Simulation summary

DFT-r2SCAN gives Y<sub>3</sub>Rh<sub>2</sub>AuIn<sub>3</sub> in P-62m, no. 189 (remark: metallic, and in good metals electrons carry most of the heat) a bulk over shear modulus of 3.77, a longitudinal sound speed of 3.98 km/s, a transverse sound speed of 1.76 km/s, a mean sound speed of 1.99 km/s, a Debye temperature of 212 K and a minimum lattice thermal conductivity of 0.54 W/(m K). r²SCAN+rVV10 gives La<sub>3</sub>CAs in Cmcm, no. 63 a band centre from the Fermi level (filled shells, As 4s) of -10.51 eV, an electrons per atom (filled shells, As 4p) of 3.8 and a band centre from the Fermi level (filled shells, As 4p) of -2.62 eV. r²SCAN shifted to the HSE06 gap with spin–orbit coupling gives SrPb2US6 in R3 a calculated onset above band gap of 0.12 eV, an onset of direct absorption at 10 per μm of 2.48 eV, a direct absorption at 589 nm of 5.5 per μm and an efficiency of an ideal solar cell 0.5 μm thick by direct absorption of 22.8 %. r²SCAN+U+rVV10 predicts that CoC<sub>4</sub>O<sub>4</sub>·4H<sub>2</sub>O in C2/c, no. 15 has a largest spin moment within a sphere of 2.64 μB, a mean spin splitting in the top 1 eV of filled states of 0.058 eV, a mean spin splitting in the bottom 1 eV of empty states of 0.011 eV and a best other order less best altermagnet of -0.1 meV per magnetic atom. DFT-r2SCAN predicts that Fe<sub>6</sub>IrPt in P4/mmm, no. 123 has a shear modulus of 79.3 GPa, a Young's modulus of 211 GPa, a Poisson ratio of 0.33, a density of 11.6 g/cm³, a hydrostatic bulk modulus of 208 GPa and a universal anisotropy index of 1.9. DFT-r2SCAN gives Y<sub>5</sub>ZrRu<sub>6</sub> in Immm, no. 71 a resistivity times mean free path along worst axis of 11.3 ×10⁻¹⁶ Ω m². DFT-r2SCAN predicts that Ga4SiO8 in C2/m has a hole mass (along b) of 3.7 m_e, a hole mass (at 9° from the normal to the ab plane) of 4.6 m_e and a hole mass (at 9° from a) of 27 m_e. DFT-r2SCAN predicts that EuOs2P2 in I4/mmm has an interband ε2 (3 eV) of 12 and an interband ε2 (5 eV) of 7.4. DFT-r2SCAN predicts that CoSn<sub>4</sub> in P3<sub>1</sub>21, no. 152 has a mean interband ε2 from 800 to 2500 nm of 51. r²SCAN+rVV10 predicts that MgCdInCl5 in C2/c has a volume of 26 Å³/atom. r²SCAN+rVV10 predicts that PtGeSe<sub>3</sub> in C2/m, no. 12 has a mean Bader basin volume (Pt) of 22.9 Å³, a mean Bader basin volume (Ge) of 15.7 Å³ and a mean Bader basin volume (Se) of 28.3 Å³. DFT-HSE06 predicts that CsRb2CeI8 in P2/m has a calculated band gap of 0.0 eV.